* ilmenite cadmium metastannate (No. 148), (10-10) plane strained biaxially by +2.4%: DFT (PBEsol) lowest optical phonon frequency at Γ (imaginary shown as negative) 93.99 cm-1
* HfTiTe4 (No. 10), under 1.5 GPa: HSE06+D3(BJ) lowest optical phonon frequency at Γ (imaginary shown as negative) 79.96 cm-1
* infinite-layer SrCuO2: MACE-MPA-0 (machine-learned potential) lowest optical phonon frequency at Γ (imaginary shown as negative) 134.0 cm-1
* In3Al2P3Sb2 (R3m): r2SCAN meta-GGA lowest optical phonon frequency at Γ (imaginary shown as negative) 30.77 cm-1
* Ni2ZnSb (No. 225): DFT (PBEsol) lowest optical phonon frequency at Γ (imaginary shown as negative) 120.9 cm-1
* CuGeP2 (No. 122): DFT (PBEsol) lowest optical phonon frequency at Γ (imaginary shown as negative) 97.22 cm-1
* platinum(II) sulfide (No. 84), (001) plane strained biaxially by -1.5%: DFT (PBEsol) lowest optical phonon frequency at Γ (imaginary shown as negative) 71.18 cm-1
* Ti2SbS (No. 160): MACE-MPA-0 (machine-learned potential) lowest optical phonon frequency at Γ (imaginary shown as negative) 114.2 cm-1
* Ta4GaAlC2 (No. 187): PET-OMat-S (machine-learned potential) lowest optical phonon frequency at Γ (imaginary shown as negative) 58.39 cm-1
* V2CrFe (No. 225): HSE06 hybrid DFT lowest optical phonon frequency at Γ (imaginary shown as negative) 274.7 cm-1
* Rb2LiIrCl6 (No. 87): HSE06 hybrid DFT (remark: doubtful) lowest optical phonon frequency at Γ (imaginary shown as negative) 20.55 cm-1
* CoNiW2P4 (No. 164): SevenNet-l3i5 (machine-learned potential) lowest optical phonon frequency at Γ (imaginary shown as negative) 84.76 cm-1